{"compound": "bare W(110) surface", "system": "tetrakis(dimethylamido)hafnium adsorbed on a full inhibitor layer of (dimethylamino)trimethylsilane (bound by SiMe3(NMe2) → SiC5H14N* + ½ H2; 2.0 per nm²), less one molecule per cell,, cell footprint 1.48 nm²", "method": "optB88-vdW//r2SCAN+rVV10", "remark": "not checked against measurements", "molecular ΔE_ads (negative for binding) [eV]": -1.86}
{"compound": "bare Cu(111) surface", "system": "HfCl4 adsorbed on a full inhibitor layer of 3-hexyne (bound by hexyne → C6H9* + ½ H2; 2.7 per nm²), less one molecule per cell,, cell footprint 1.48 nm²", "method": "rev-vdW-DF2//r2SCAN+rVV10", "remark": "not checked against measurements", "molecular ΔE_ads (negative for binding) [eV]": -1.01}
{"compound": "bare Ru(0001) surface", "system": "AlCl3 adsorbed on a full inhibitor layer of butanethiol (bound by BuSH → C4H9S* + ½ H2; 5.7 per nm²), less one molecule per cell,, cell footprint 1.57 nm²", "method": "r2SCAN+rVV10", "remark": "not checked against measurements", "molecular ΔE_ads (negative for binding) [eV]": -2.21}
{"compound": "amorphous SiO2 with 4.1 OH per nm²", "system": "MoF6 adsorbed on a full inhibitor layer of butylphosphonic acid (bound by BuPO3H2 + OH* → PC4H10O3* + H2O; 3.4 per nm²), less one molecule per cell,, 1.45 nm² cell", "method": "optB88-vdW//r2SCAN+rVV10", "remark": "not checked against measurements; includes a rearrangement of the surface; one patch of a glass that a learned potential made; the slab has a lower form", "molecular ΔE_ads (negative for binding) [eV]": -1.10}